DFT (LDA) gives Zr$_5$TiN$_6$ (P4/mmm, tetragonal) a heat of formation of -2.15 eV per atom.
DFT-r2SCAN gives Hg4STe3 (Cm) (on the lattice of Cd4STe3) a theoretical band gap of 0.00 eV.
r2SCAN+SOC gives CuAu$_2$SbSe$_4$ (I$\bar{4}$2m, tetragonal) (pressure: 1 GPa) a DOS within ~0.2 eV of E$_F$ of 0.421 states/eV per atom.
rigid-ion Morse (force field) predicts that Ba2MgO3 (Immm) (remark: without LO-TO splitting) has a maximum zone-center phonon frequency (no LO-TO splitting) of 461 cm⁻¹.